{"compound": "Mn6O5F7", "space_group": "Amm2", "method": "r2SCAN+U", "calculated band gap [eV]": 0.00}
{"compound": "Ti2O(PO4)2·2H2O", "space_group": "P-1, #2", "method": "r²SCAN", "energy above the convex hull [meV/atom]": 0.0, "energy of cohesion [eV atom⁻¹]": 5.28, "mass per unit volume [g/cm³]": 2.67}